Computed values

1. a-InGaZnO4 at a low density of 5.53 g/cm³, In atom (bonded to 5 O; 3.35 Å from the defect) at an O vacancy holding one H (charge -1; as H on metal; the missing O was bonded to 1 In, 1 Ga and 2 Zn; nearest metals Zn at 1.9 Å, Ga at 1.9 Å, In at 2.3 Å, Zn at 2.4 Å and Ga at 3.5 Å): LAK on r2SCAN geometries (remark: such values missed their lab check, which had only other elements; a learned potential made the glass; it may ionize in a larger cell; metals trap two of the electrons, and in HSE06 such forms are almost never as stable as charge +1) ¹¹⁵In quadrupole coupling C_Q (eQV_zz/h) -94 MHz